* Al diffusion along the coincidence interface of Ru(0001) with O-terminated α-quartz SiO2(0001), domain-matched at 13:4 surface unit cells, 13.9° twist, SiO2 carrying strains of -0.9% and -0.9%: GGA-PBEsol (remark: the same calculation in r2SCAN missed its lab check; an idealized interface; may depend on the cell's width) Al interstitial(cy) migration barrier along [2-1-10] 1.95 eV, Al interstitial(cy) migration barrier along [01-10] 1.95 eV